Simulation summary

According to SevenNet-0 (machine-learned potential), Sc₂AsO (R3̄m) (remark: doubtful: it relaxed to a cell whose proportions differ from the given one's by over 8%) has a formation energy of -2.03 eV per atom.
At the vdW-DF2 level, CrWMn2Rh12 (I4/mmm) (remark: doubtful: it includes the strain energy of another functional's geometry) shows a formation energy of -0.08 eV per atom.
According to vdW-DF2, ZnPbAsSb (I2₁2₁2₁) has a formation energy of -0.04 eV per atom.
At the rev-vdW-DF2 level, Mg₆ZnIn₂ (P6̄2m) (remark: doubtful: it includes the strain energy of another functional's geometry) shows a formation energy of -0.10 eV per atom.
At the DFT (r2SCAN) level, Cr₄BC (Fdd2) shows a formation energy of 0.01 eV per atom.
According to DFT (PBEsol), SrRuPb₂O₆ (P2₁/c) has a formation energy of -1.49 eV per atom.
At the hybrid DFT (HSE06) level, Al₃Ga₂N₃As₂ (C2) shows a formation energy of -0.60 eV per atom.
According to DFT-LDA, weissbergite (TlSbS₂) (remark: doubtful: it includes the strain energy of another functional's geometry) has a formation energy of -0.34 eV per atom.